DFT results

ordered Zn0.75Cd0.25Se (P-43m, #215) | DFT-r2SCAN | formation energy: -0.81 eV/atom
ordered In1.5Al0.5NAs (R3m, #160) | DFT-r2SCAN | formation energy: -0.12 eV/atom
Ba2SrLaO4 (C2/m, #12) | MACE-MPA-0 (machine-learned potential) | formation energy: -2.79 eV/atom
CaThI4Br2 (C2, #5) | r²SCAN+D3(BJ) | formation energy: -1.97 eV/atom
Sn3C2Ge (Imm2) | MACE-MPA-0 (machine-learned potential) | formation energy: 0.61 eV/atom
Ti3WCu2 (P4/mmm, #123) | DFT-HSE06 | formation energy: 0.03 eV/atom
Ti3Zn6SiGe2 (C2/m, #12) | DFT-r2SCAN | formation energy: -0.31 eV/atom
Mg2Hf4CN (P-3m1, #164) | MACE-MPA-0 (machine-learned potential) | formation energy: -0.68 eV/atom
Cs3ReO4 (I-42m, #121) | MACE-MPA-0 (machine-learned potential) | formation energy: -1.75 eV/atom
Ca4PbTe5 (I4/mmm, #139) | DFT-r2SCAN | formation energy: -1.64 eV/atom
YSc2Al2N5 (I4/mmm, #139) | LAK (remark: doubtful: it includes the strain energy of another functional's geometry) | formation energy: -1.45 eV/atom
La2GaSe (R-3m, #166) | DFT-HSE06 | formation energy: -1.38 eV/atom